Computed values

[r²SCAN] ordered MgSe₀.₅S₀.₅ (I4̄2d, no. 122): average on-site IFC (Mg) = 105 N/m, average on-site IFC (Se) = 115 N/m, average on-site IFC (S) = 123 N/m
[r²SCAN] NaInW2O8 (P2/c): average on-site IFC (Na) = 56 N/m, average on-site IFC (In) = 250 N/m, average on-site IFC (W) = 771 N/m, average on-site IFC (O) = 265 N/m
[r²SCAN] MgTi₃N (Pm3̄m, no. 221): average on-site IFC (Mg) = 119 N/m, average on-site IFC (Ti) = 167 N/m, average on-site IFC (N) = 226 N/m
[r2SCAN+U] FeTaO₄ (Pbcn, no. 60): average on-site IFC (Fe) = 211 N/m, average on-site IFC (Ta) = 505 N/m, average on-site IFC (O) = 227 N/m
[r2SCAN+U] BaNi₃V₂O₈(OH)₂ (R3̄m, no. 166): average on-site IFC (Ba) = 54 N/m, average on-site IFC (Ni) = 228 N/m, average on-site IFC (V) = 766 N/m, average on-site IFC (O) = 268 N/m, average on-site IFC (H) = 234 N/m
[r2SCAN+rVV10] Cs₂Te (Pnma, no. 62): average on-site IFC (Cs) = 24 N/m, average on-site IFC (Te) = 36 N/m
[r²SCAN] AgPO₃ (P2₁/c, no. 14): average on-site IFC (Ag) = 50 N/m, average on-site IFC (P) = 983 N/m, average on-site IFC (O) = 364 N/m
[r²SCAN] double perovskite Sr₂ZnUO₆: average on-site IFC (Sr) = 103 N/m, average on-site IFC (Zn) = 111 N/m, average on-site IFC (U) = 693 N/m, average on-site IFC (O) = 146 N/m